First-principles data

Crystal, System, Method, Remark, "O 1s chemical shift in binding energy, referenced to the average of all O sites in the defect-free film [eV]"
non-crystalline In–Ga–Zn oxide with [In]:[Ga]:[Zn] = 2:1:2, "O atom (neighbours Ga at 1.88 Å (which has 4 O), In at 2.06 Å (4 O), In at 2.23 Å (6 O); 1.68 Å from the defect) at an O vacancy (charge +2; the missing O was bonded to 1 In, 1 Ga and 1 Zn; nearest metals Ga at 1.9 Å, Zn at 2.0 Å, In at 2.6 Å, Ga at 3.3 Å and Ga at 3.3 Å)", HSE06 ΔSCF on r2SCAN geometries, "not checked against measurements; a learned potential made the glass; includes a lasting rearrangement of the glass; without the cell's charged background, about 0.2 eV higher per unit of positive charge", 0.24